Simulation summary

Q: What does RPBE//rev-vdW-DF2 give for the reaction Ir(CH2CHCHCH2)(Cp)* → Ir(Cp)* + CH2CHCHCH2* on Ir(111) precovered with 1.9 (Cp) per nm² (1.61 nm² cell) (remark: the layer has a lower arrangement that the search missed; DFT didn't follow the whole path; it binds differently on the clean surface; the clean surface's value is doubtful)?
A: The transition-state energy relative to that on the clean surface, both referenced to the gas phase is 1.14 eV.

Q: What does rev-vdW-DF2 give for the decomposition of surface-bound CH$_3$CH$_2$I to surface-bound CH$_3$CHI and H on Ru(0001) with 5.9 coadsorbed Cl atoms per nm² (1.02 nm² cell) (remark: this method missed its lab check on clean surfaces' barriers; the barrier may be too high, as the path starts above the reactants' lowest state; the clean surface's value is doubtful)?
A: The transition-state energy relative to that on the clean surface, both referenced to the gas phase is 1.09 eV.

Task: estimate the r²SCAN+rVV10//rev-vdW-DF2 result for the splitting of surface-bound CH$_3$CH(CH$_3$)OH into surface-bound CH$_3$CH(CH$_3$)O and H on the rhodium (111) surface already carrying 1.9 ethylcyclopentadienyl ligands per square nanometer (1.57 nm² cell) (remark: the same calculation in rev-vdW-DF2 missed its lab check on clean surfaces' barriers; the slab's lower magnetic state isn't used; it binds differently on the clean surface; the clean surface's cell may differ in width).
Answer: transition-state energy relative to that on the clean surface, both referenced to the gas phase 0.05 eV